DFT results

| Crystal | Theory | Remark | Density [g/cm³] | Young's modulus [GPa] | Mean coordination of the cations | Mean bond length [Å] | Formation energy [eV/atom] |
|---|---|---|---|---|---|---|---|
| amorphous Sn52In37Zn11 oxide | r2SCAN+rVV10 | a learned potential made the glass | 6.591 | 116 | 5.63 | 2.097 | -1.75 |